The band of the bend of CH bonded to two C (the 5th highest in wavenumber of 7 such; one mode per cell) at the reacting site after the step O-H* + SiPh(OMe)3 → O-SiPh(OMe)2* + MeOH on Q³ α-cristobalite SiO2(101) surface (4.9 SiOH nm⁻²) (in-plane cell area of 1.6 nm²) was studied in r2SCAN+rVV10 (remark: not checked against measurements; the product may have lower forms), where its per-cell infrared absorption intensity for light polarized normal to the surface equals 0.0 km/mol. Within r2SCAN on r2SCAN+rVV10 geometries, a surface In atom (bonded to 6 O; 0.8 Å below the surface's top heavy atom) of bare bixbyite In2O3(111) is found to have a ground-state partial charge on In from Bader analysis of 1.92 e and an In Bader charge (core-hole state, incl. hole charge) of 2.36 e. Within LAK on r2SCAN geometries, 3C-SiC:P (F-43m, [P] = 1.8×10²¹ cm⁻³, 3.7% of Si sites) (regularly spaced neutral dopants, constrained to the pristine r2SCAN cell, no SO coupling) (remark: not checked against measurements) is found to have an electron Fermi energy (E_F − E_c) from the unperturbed host band structure at the same carrier concentration of 0.694 eV and a rigid-band DOS at E_F of the host at the same n-type carrier concentration of 4.4e+21 per eV per cm³. Within DFT-PBEsol, perovskite-type CaTiO3 ((001) film, -3% epitaxial strain, Pm phase) (remark: not checked against measurements) is found to have a strain energy with respect to the stress-free structure of 103.2 meV per formula unit and a mean of the two in-plane principal stresses (tension taken as positive) of -10.0 GPa. an extra Mg atom in fluorosilicate glass (SiOF) with 7% F (mean over the most stable site of each cell) was studied in DD-PBE0 on r2SCAN geometries (remark: not checked against measurements; the glass is a bond-switching model), where its E(0/2+) - E_VBM equals 6.67 eV. Al(CH3)F2 on Ru(0001) was studied in detailed balance with unit sticking on r2SCAN+rVV10//rev-vdW-DF2 (remark: the same calculation in rev-vdW-DF2 missed its lab check on binding energies; some starts fell apart, so it may be short-lived), where its common logarithm of the desorption rate coefficient k_des in s⁻¹ at 200 °C equals -1.8, its common logarithm of the desorption rate coefficient k_des in s⁻¹ at 300 °C equals 1.5 and its common logarithm of the desorption rate coefficient k_des in s⁻¹ at 400 °C equals 3.7. Within r2SCAN+rVV10 on rev-vdW-DF2 geometries, an ordered monolayer of the thiol C2H6S (R-SH → RS* + ½ H2, R = ethyl) on bare Co(0001) (4.76 molecules per nm², 1 per cell) (remark: not checked against measurements; uncertain by about 0.2 μB) is found to have an adsorption-induced change in the spin magnetic moment of the ferromagnetic slab of -0.1 μB per molecule. the surface reaction TiCpCl3(ads) + Al(CH3)2(ads) → TiCpCl2(ads) + Al(CH3)2Cl(ads) on Al-terminated Al3Ti(110) was studied in harmonic transition-state theory on optB88-vdW//rev-vdW-DF2 (remark: the same calculation in rev-vdW-DF2 missed its lab check on barriers; a lower minimum lies just before the saddle; further bonds break past the saddle), where its lg(k_f/s⁻¹) at 200 °C, site-normalised, unit coverages equals 11.3, its lg(k_f/s⁻¹) at 300 °C, site-normalised, unit coverages equals 11.3 and its lg(k_f/s⁻¹) at 400 °C, site-normalised, unit coverages equals 11.2. The reaction Hf(NMe2)4 → Hf(NMe2)3* + NMe2* (Hf(NMe2)4 = tetrakis(dimethylamido)hafnium) at a full inhibitor layer of benzaldehyde (bound by benzaldehyde → C7H5O* + ½ H2; 2.0 per nm²) on clean tungsten (110) surface (1.48 nm² periodic slab, gas held at 10 Pa) was studied in transition-state theory on r2SCAN+rVV10 (remark: not checked against measurements; from a constrained structure, not a true saddle; the inhibitors move aside, over an unknown barrier; with estimated vibrations), where its log10 of the frequency factor for reaction of the adsorbed molecule in s⁻¹ at 250 °C equals 12.8 and its decadic logarithm of the rate coefficient in s⁻¹ for reaction out of the adsorbed state at 250 °C equals 3.0. gaseous PEt⁻ (doublet, anion of: ethylphosphorus) was studied in ωB97X-D3(BJ), where its ZPE correction equals 1.743 eV, its lowest harmonic wavenumber ν̃_min equals 238 1/cm and its max. harmonic vib. freq. equals 3111 1/cm. Within ωB97X-D3(BJ), the transition state of the gas-phase reaction Hf(CH3O)3Cp + cyclo[CH2SiH2CH2SiH2] → Hf(CH2SiH2CH2SiH2(cyclo[CHCHCHCHCH]))(CH3O)3 (singlet path; second reactant: a molecular model of a carbosilane ring of two Si; surface modeled: a low-k organosilicate) (remark: another of the model's groups binds in the highest saddle, which may lie too low) is found to have a bond order (Mayer) of the additional C···Si bonding interaction between the reactants of 0.27 and a sum of Hirshfeld atomic charges Σq over the fragment from reactant 1 of -0.03 e. The reaction Cu(CH3CN)2* + 2 Cl* → Cu vacancy + CuCl2(CH3CN)2(g) at a top Cu atom (originally bonded to 4 Cl) on CuCl2 (001) surface (surface area of 1.67 nm² per cell) was studied in HSE06-D3(BJ)//r2SCAN+rVV10 (remark: not checked against measurements; a lower magnetic state may exist; a state may be metastable; its electronic state is in doubt), where its energy required for desorption of the etch product equals 2.64 eV.